DFT results

AgSbSeTe [P3m1], (0001) biaxial strain, ε_∥ = +2%, ε_⊥ = 0; MACE-MPA-0 (machine-learned potential); lowest Γ-point phonon frequency excluding acoustic modes (imaginary reported as negative) 32.41 1/cm